| Compound | Space group | System | Functional | Remark | Energy of formation [eV per atom] |
|---|---|---|---|---|---|
| Cu<sub>3</sub>Ag<sub>3</sub>Sn<sub>2</sub> | No. 25 | - | DFT (r2SCAN) | doubtful: it includes the strain energy of another functional's geometry | 0.10 |
| CoNi<sub>2</sub>Pd | No. 10 | - | SevenNet-l3i5 (machine-learned potential) | - | 0.09 |
| SrPbRu<sub>2</sub>O<sub>6</sub> | No. 44 | - | MACE-MPA-0 (machine-learned potential) | - | -1.50 |
| LaZn<sub>3</sub>Si<sub>2</sub> | No. 191 | started as P63/m | MACE-MPA-0 (machine-learned potential) | - | -0.21 |
| K2OsI5Br | I4mm, tetragonal | - | SevenNet-l3i5 (machine-learned potential) | - | -0.74 |
| BaPbTiSnO<sub>6</sub> | No. 129 | - | DFT-PBEsol | - | -2.42 |
| La<sub>2</sub>RhCuSb<sub>4</sub> | No. 115 | - | revPBE | - | -0.72 |
| Sc<sub>2</sub>AlGaSb<sub>4</sub> | No. 156 | - | MACE-MPA-0 (machine-learned potential) | - | -0.25 |
| Mn<sub>2</sub>CrFe<sub>3</sub>O<sub>8</sub> | No. 166 | - | PBE+U | - | -1.96 |
| MnNiTe2 | R-3m | - | PET-OMat-S (machine-learned potential) | - | -0.03 |
| AgS<sub>3</sub> | No. 229 | - | DFT-PBEsol | - | 0.13 |
| Co<sub>3</sub>Pd<sub>3</sub>Sn<sub>2</sub> | No. 160 | - | RPBE | doubtful: it includes the strain energy of another functional's geometry | 0.05 |
| SrCuOS | No. 47 | - | SevenNet-0 (machine-learned potential) | - | -1.21 |
| zincblende SnGe | - | - | DFT-PBE | - | 0.03 |
| Ti3Se4 | C2/m | - | PET-OMat-S (machine-learned potential) | - | -1.18 |
| TiPtPd2Ge2 | P2/m | - | PET-OMAD-S (machine-learned potential) | - | -0.50 |